Simulation summary

CuZnSSe [P3m1], -1% biaxial strain in the (10-10) plane / SevenNet-l3i5 (machine-learned potential) / ΔE vs. the undeformed cell: 1.108 meV atom⁻¹ / average in-plane stress (σ_xx + σ_yy)/2 (tensile > 0): -0.854 GPa
calcite-type AlBO3 [R-3c], -1.5% biaxial strain in the (0001) plane / vdW-DF-C09 / ΔE vs. the undeformed cell: 6.665 meV atom⁻¹ / average in-plane stress (σ_xx + σ_yy)/2 (tensile > 0): -9.149 GPa
In [Im-3m], +1% uniaxial strain along [111] / SevenNet-l3i5 (machine-learned potential) / ΔE vs. the undeformed cell: -0.015 meV atom⁻¹ / uniaxial stress (tension positive): -0.015 GPa
O₆Pb₂TiZr [Pmm2], (001) in-plane biaxial strain of -0.75% / SevenNet-0 (machine-learned potential) / ΔE vs. the undeformed cell: 0.587 meV atom⁻¹ / average in-plane stress (σ_xx + σ_yy)/2 (tensile > 0): -0.849 GPa
olivine FeLiO₄P, (001) in-plane biaxial strain of -3% / PET-OMat-S (machine-learned potential) (remark: not the ground state) / ΔE vs. the undeformed cell: 11.92 meV atom⁻¹ / average in-plane stress (σ_xx + σ_yy)/2 (tensile > 0): -6.122 GPa
MoS₄Ta, 2D sheet, +1.6% in-plane biaxial strain / PET-OMAD-S (machine-learned potential) / ΔE vs. the undeformed cell: 6.694 meV atom⁻¹ / mean in-plane 2D stress (positive = tensile): 2.176 N/m
rhombohedral Sb [R-3m], -1% biaxial strain in the (0001) plane / SevenNet-0 (machine-learned potential) / ΔE vs. the undeformed cell: 1.187 meV atom⁻¹ / average in-plane stress (σ_xx + σ_yy)/2 (tensile > 0): -0.611 GPa
YAl3Ga2N6 [P3m1], -3.6% biaxial strain in the (0001) plane, other dimensions held / PET-OMat-S (machine-learned potential) / ΔE vs. the undeformed cell: 45.40 meV atom⁻¹ / average in-plane stress (σ_xx + σ_yy)/2 (tensile > 0): -21.95 GPa
InGaO3 [R3c], +1.5% uniaxial strain along [0001] / MACE-MPA-0 (machine-learned potential) / ΔE vs. the undeformed cell: 1.496 meV atom⁻¹ / uniaxial stress (tension positive): 2.807 GPa
cubic InP [F-43m], (001) in-plane biaxial strain of +0.5% / GFN1-xTB (tight binding) / ΔE vs. the undeformed cell: 0.316 meV atom⁻¹ / average in-plane stress (σ_xx + σ_yy)/2 (tensile > 0): 0.381 GPa
InO₇ScSi₂ [C2], (001) in-plane biaxial strain of +1% / SevenNet-l3i5 (machine-learned potential) / ΔE vs. the undeformed cell: 1.536 meV atom⁻¹ / average in-plane stress (σ_xx + σ_yy)/2 (tensile > 0): 2.011 GPa
Ga6PAs2Sb3 [Pm], +1.5% uniaxial strain along [001] / PET-MAD-S 1.6 (machine-learned potential) / ΔE vs. the undeformed cell: 1.710 meV atom⁻¹ / uniaxial stress (tension positive): 1.432 GPa
Li2TaNbO6 [R3], +4.5% uniaxial strain along [1-100] / PET-OMAD-S+D3(BJ) (machine-learned potential) / ΔE vs. the undeformed cell: 11.29 meV atom⁻¹ / uniaxial stress (tension positive): 7.533 GPa
HfSi₄TiW₂ [Pm], (001) in-plane biaxial strain of +1% / SevenNet-0 (machine-learned potential) / ΔE vs. the undeformed cell: 0.859 meV atom⁻¹ / average in-plane stress (σ_xx + σ_yy)/2 (tensile > 0): 0.954 GPa
BaO₆SrZr₂ [Fm-3m], (001) in-plane biaxial strain of -0.8% / DFT-LDA / ΔE vs. the undeformed cell: 2.447 meV atom⁻¹ / average in-plane stress (σ_xx + σ_yy)/2 (tensile > 0): -3.404 GPa
MgCNi3 [Pm-3m], -2.4% biaxial strain in the (001) plane, other dimensions held / SevenNet-0 (machine-learned potential) / ΔE vs. the undeformed cell: 14.85 meV atom⁻¹ / average in-plane stress (σ_xx + σ_yy)/2 (tensile > 0): -9.719 GPa
C₇GeSi₈ [Pm], +1.5% [010] uniaxial strain / PET-OMAD-S (machine-learned potential) / ΔE vs. the undeformed cell: 2.679 meV atom⁻¹ / uniaxial stress (tension positive): 4.984 GPa
C₄Si₃Ti [P3m1], (0001) in-plane biaxial strain of -0.8% / DFT (PBE) / ΔE vs. the undeformed cell: 2.280 meV atom⁻¹ / average in-plane stress (σ_xx + σ_yy)/2 (tensile > 0): -3.960 GPa
galena (PbS) [Fm-3m], (001) in-plane biaxial strain of -1% / PET-OMat-S (machine-learned potential) / ΔE vs. the undeformed cell: 2.335 meV atom⁻¹ / average in-plane stress (σ_xx + σ_yy)/2 (tensile > 0): -1.430 GPa
rhombohedral BaTiO3 [R3m], -1% uniaxial strain along [0001] / MACE-MPA-0 (machine-learned potential) / ΔE vs. the undeformed cell: 0.902 meV atom⁻¹ / uniaxial stress (tension positive): -2.183 GPa
ordered W₀.₅Mo₀.₅Co₃ [P-6m2], +3% strain along [11-20], no Poisson relaxation / EAM (force field) / ΔE vs. the undeformed cell: -45.56 meV atom⁻¹ / uniaxial stress (tension positive): -4.016 GPa
α-ClCs, (001) in-plane biaxial strain of +1% / revPBE / ΔE vs. the undeformed cell: 0.896 meV atom⁻¹ / average in-plane stress (σ_xx + σ_yy)/2 (tensile > 0): 0.374 GPa
CoFeO₄, 2D sheet, +3% in-plane biaxial strain / MACE-MPA-0 (machine-learned potential) / ΔE vs. the undeformed cell: 14.21 meV atom⁻¹ / mean in-plane 2D stress (positive = tensile): 3.009 N/m
S₂W, 2D sheet, -1% in-plane biaxial strain / SevenNet-0+D3(BJ) (machine-learned potential) / ΔE vs. the undeformed cell: 3.216 meV atom⁻¹ / mean in-plane 2D stress (positive = tensile): -1.827 N/m
Mn₃Mo₃Pt₂ [P-6m2], +2.4% strain along [1-100], no Poisson relaxation / PET-MAD-S 1.6 (machine-learned potential) / ΔE vs. the undeformed cell: 8.037 meV atom⁻¹ / uniaxial stress (tension positive): 7.761 GPa
cubic CdTe, -1% [111] uniaxial strain / PET-OMAD-S+D3(BJ) (machine-learned potential) / ΔE vs. the undeformed cell: 0.536 meV atom⁻¹ / uniaxial stress (tension positive): -0.500 GPa
cubic AsIn [F-43m], [001], [110] shear strain component = +2.25% / DFT (PBEsol) / ΔE vs. the undeformed cell: 1.457 meV atom⁻¹ / τ_shear: 0.768 GPa
Al2O3 [R-3], -1.5% biaxial strain in the (0001) plane / rigid-ion Morse (force field) / ΔE vs. the undeformed cell: 7.896 meV atom⁻¹ / average in-plane stress (σ_xx + σ_yy)/2 (tensile > 0): -10.01 GPa
Mg4Zn3O7 [Cm], +3% uniaxial strain along [001] / rigid-ion Morse (force field) / ΔE vs. the undeformed cell: 7.262 meV atom⁻¹ / uniaxial stress (tension positive): 8.463 GPa
rhombohedral GeSe, (0001) in-plane biaxial strain of +2% / rSCAN (remark: doubtful: it relaxed to a cell whose proportions differ from the given one's by over 8%) / ΔE vs. the undeformed cell: 5.193 meV atom⁻¹ / average in-plane stress (σ_xx + σ_yy)/2 (tensile > 0): 1.749 GPa
MoS₂Se₂W, 2D sheet, uniaxially strained by +1.6% along a shortest lattice vector / PET-MAD-S 1.6+D3(BJ) (machine-learned potential) / ΔE vs. the undeformed cell: 2.984 meV atom⁻¹ / uniaxial membrane stress (negative in compression): 1.915 N/m
ordered PbS₀.₁₂₅Se₀.₈₇₅ [Amm2], +2% strain along [100], no Poisson relaxation / GFN1-xTB (tight binding) / ΔE vs. the undeformed cell: 8.605 meV atom⁻¹ / uniaxial stress (tension positive): 5.111 GPa